| formula | symmetry | system | functional | result |
|---|---|---|---|---|
| Y₂SnTe₄ | C2/m | (401̄)-oriented surface, terminated by a half layer of Sn over Te, from the bulk band edges | HSE06 hybrid DFT | electron affinity (EA) 3.87 eV |
| Ba₂CaB₆O₁₂ | R3̄c | (101̄10)-oriented surface, terminated by O over O and O | r2SCAN meta-GGA | surface formation energy 0.44 J m-2 |